Simulation summary

| Formula | Symmetry | System | Functional | Remark | Result |
|---|---|---|---|---|---|
| PdNiIn2Bi | P3m1 | +2.25% biaxial strain in the (10-10) plane | DFT-PBEsol | - | density of states within about 0.2 eV of the Fermi level 0.476 states/eV per atom; mean in-plane stress, positive in tension 1.955 GPa |
| InGeTe3 | P-31m | +1% biaxial (0001) strain at constant perpendicular cell length | TASK | - | computed smallest direct gap 1.480 eV |
| MgZn4S3Se2 | I-4m2 | - | PET-MAD-S 1.6 (machine-learned potential) | - | volume 21 Å³ per atom |
| GdNbO4 | C2/c | biaxially strained by +1% in the (001) plane | DFT-PBEsol | - | longest distance from O to its first shell of neighbours 1.916 Å; strain normal to the (001) plane -0.899 % |
| In4BP5 | R3m | - | DFT-PBEsol | - | volume 23 Å³ per atom |
| Ta4Mo | R-3m | - | DFT-HSE06 | - | computed band gap 0.0 eV |
| Ag2Cu7 | Immm | - | EAM (force field) | without LO-TO splitting | highest zone-center phonon 255 cm⁻¹ |
| Ti4NbN4 | I4/m | - | MACE-MPA-0 (machine-learned potential) | - | formation energy -1.6 eV per atom |